Within HSE12, the lead silicide Pb₃Si₅ in I-42m (keeping the Sn₃Si₅ lattice) is found to have a calculated energy band gap of 0.8 eV.